Simulation summary

YSn$_{2}$ intermetallic in No. 141 was studied in r2SCAN, where its density equals 6.322 g cm⁻³, its mean nearest-neighbor separation equals 3.017 angstrom, its unit-cell edge length a equals 4.179 angstrom, its c equals 19.63 angstrom and its Sn-site bond length averaged over the 3 nearest neighbours equals 2.894 angstrom.